1. the transition state of the gas-phase reaction Ru(C2H5)Cp(CO)2 + C6H5OH → Ru(OC6H5)Cp(CO)2 + C2H6, singlet path, step 2 of 2; second reactant: a molecular model of a phenolic hydroxyl; surface modeled: an oxidised carbon mask, or a resist: ωB97X-D3(BJ) imag. freq. (abs. value) 60 1/cm, additional inter-reactant C–O bond distance 1.43 Å, Mayer bond order for the additional inter-reactant C-O bond 0.69, Hirshfeld fragment charge (first reactant) 0.02 e
2. the reaction Si2H6* → 2 SiH3* on Si-terminated tetragonal MoSi2(112) precovered with 2.4 (CH3)3CN per nm², 1.65 nm² cell: rev-vdW-DF2 (remark: this method missed its lab check on clean surfaces' barriers) forward barrier Ea,fwd, referenced to the adsorbed reactant 1.31 eV, Ea,rev (from separately adsorbed products) 1.99 eV, saddle-point energy with respect to the gaseous reactant 0.97 eV
3. the reaction CCCH2CH2C(O)O* → CCCH2CHC(O)O* + H* on Ir(100): optB88-vdW//rev-vdW-DF2 (remark: the same calculation in rev-vdW-DF2 missed its lab check) forward barrier Ea,fwd, referenced to the adsorbed reactant 1.12 eV
4. aqueous-phase hydrolysis of the In-N linkage by H3O⁺ in the InF2(H2O)-NHIn(OH)2(H2O) cluster representing InN, 1 M etchant, +3 explicit H2O, hydrolytic cleavage: PBE0-D3(BJ)/SMD//B3LYP-D4 (remark: this method missed its lab check; the metal has fewer neighbors than in many solids, so may react far more easily than its film; the metal may hold too few waters; ωB97M-V's barriers on metals are below measured ones; forms with a further bridge, which can be much lower, were left out) overall free-energy barrier ΔG‡ (25 °C, largest climb from the reactants or any earlier minimum) 78.6 kJ/mol, base-10 logarithm of the per-bond Eyring rate in s⁻¹ at 25 °C and an etchant concentration of 1 mol L⁻¹ -1.0